Simulation summary

Cl2 Pt1 Te1, neutral missing Te atom (v_Te) in a sheet, 32-atom cell by r2SCAN meta-GGA (remark: doubtful) -> electron affinity 5.13 eV
monoclinic Au2 Cl3 F1 [C2] by rVV10 -> density 6.228 g/cm³, mean distance to the nearest neighbour 2.292 Å, mean distance from F to its 2 nearest neighbours 2.140 Å, mean distance from Cl to its 2 nearest neighbours 2.445 Å
rhombohedral Al4 As4 Cd1 Se1 [R3m] by MACE-MPA-0 (machine-learned potential) -> elastic constant C44 24.12 GPa, Poisson's ratio (Hill average) 0.325, longitudinal speed of sound in a polycrystal 5.196 km/s, transverse speed of sound in a polycrystal 2.644 km/s, elastic Debye temperature 304.1 K
L12 PtNi3 [Pm-3m], Mg incorporated on the Pt sublattice (Mg_Pt), 1 in 8 by r2SCAN meta-GGA -> density of states within about 0.4 eV of the Fermi level 0.994 states/eV per atom, net spin moment of the cell 20.57 μB, largest spin moment on one atom 0.829 μB
orthorhombic As7 Ga3 In5 P1 [Pmm2] by r2SCAN meta-GGA -> lattice constant a 4.181 Å, lattice constant b 8.356 Å, lattice constant c 11.87 Å
monoclinic Bi1 La1 O2 Se1(010) surface [P21/m], 8.1 Å film by TASK -> electron affinity 0.99 eV
Sc4Pd2AgIn [R-3m], neutral Sc-on-In antisite, 32-atom cell, from the pure elements by HSE06 hybrid DFT (remark: doubtful: it includes the strain energy of another functional's geometry) -> formation energy 1.71 eV
monoclinic Bi1 Mg2 P3 Sr4 [Cm] by PET-OMat-S (machine-learned potential) -> volume 29.4 Å³ per atom
monoclinic Co1 Ge4 Nb4 Pt3 [Pm] by SevenNet-l3i5 (machine-learned potential) -> shear modulus (Hill average) 49.15 GPa, Young's modulus (Hill average) 135.8 GPa, highest zone-centre vibration of the computed cell 268.8 cm⁻¹, energy of mixing from NbCoGe and NbPtGe in the Pnma structure 4.117 meV/atom, Poisson's ratio (Hill average) 0.381, longitudinal speed of sound in a polycrystal 4.744 km/s
orthorhombic Cu3 Nb1 S2 Te2 [Cmm2], neutral missing Nb atom (v_Nb), 32-atom cell by r2SCAN meta-GGA (remark: doubtful: the moment doesn't fit the electron count, so bands are partly filled on this k-mesh) -> net spin moment of the cell 1.148 μB, largest spin moment on one atom 0.164 μB
MgPSe3 [R-3], sheet, 3 layers by optB86b-vdW -> theoretical smallest direct gap 2.109 eV
monoclinic As1 Ga4 In1 P4 [Cm], Sn incorporated on the Ga sublattice (Sn_Ga) (site 3 of 4), 1 in 12 by SOGGA11 -> theoretical widest gap near the Fermi level 0.995 eV, theoretical gap between filled and empty levels 0.000 eV
tetragonal Ru6 Ta1 Ti1 [P4/mmm], neutral Ta-on-Ru antisite (Ta_Ru) (next to 8 Ru and 4 Ti), 32-atom cell by r2SCAN meta-GGA -> density of states within about 0.4 eV of the Fermi level 1.019 states/eV per atom
Sc5B [C2/m] by GGA-PBEsol -> lattice constant a 5.643 Å, lattice constant b 3.248 Å, lattice constant c 13.87 Å, density 3.108 g/cm³, mean distance to the nearest neighbour 2.797 Å, mean distance from B to its 6 nearest neighbours 2.387 Å
tetragonal Cr1 O4 Sr1 [I41/a], vanadium incorporated on the Cr sublattice, 12.5% V by HSE06 hybrid DFT -> lattice constant a 5.210 Å, lattice constant c 12.38 Å, mean distance from the doped site to its 4 nearest neighbours 1.697 Å, change in volume per atom 0.449 %
trigonal F2 O6 P2 Zr1 [P-3m1], 2D slab, 2 layers by vdW-DF2 -> electron affinity 4.48 eV
monoclinic Mg1 O4 Sn2 Zn1 [Pm], neutral Mg-on-Sn antisite (Mg_Sn) (site 1 of 2), 32-atom cell by HSE06+D3(BJ) -> theoretical widest gap near the Fermi level 2.574 eV, theoretical gap between filled and empty levels 2.574 eV
wurtzite CdSe [P63mc], Mn substituting for Cd, 1 in 18 by TASK -> net spin moment of the cell 5.007 μB, largest spin moment on one atom 4.532 μB
triclinic Cd1 H3 I3 S1 [P1], 2D slab, 1 layer by DFT-LDA -> hole mass (harmonic mean over directions) 1.243 m_e
rhombohedral B2 Co1 O6 Tl1 [R-3], neutral missing B atom (v_B), 30-atom cell by r2SCAN+rVV10 -> net spin moment of the cell 3 μB, largest spin moment on one atom 0.508 μB
hexagonal Al3 Ir1 Ru2 Sc3(10-10) surface [P-62m], 17.6 Å film by r2SCAN meta-GGA -> theoretical band gap 0.00 eV
chalcopyrite MgSiP2 by ωB97X -> theoretical widest gap near the Fermi level 6.529 eV, theoretical gap between filled and empty levels 6.529 eV; vs experiment: band gap = 2.03 eV (chalcopyrite, 298 K, pseudodirect, E perpendicular to c, photoconductivity)
Ge2 Ti1, slab cut parallel to the (0001) plane, about 11 Å thick by HSE06 hybrid DFT -> density of states within about 0.2 eV of the Fermi level 0.417 states/eV per atom
chalcopyrite AgAlS2 [I-42d], Ti substituting for Al, 1 in 8 by HSE06 hybrid DFT (remark: doubtful: it includes the strain energy of another functional's geometry) -> substitution energy -0.16 eV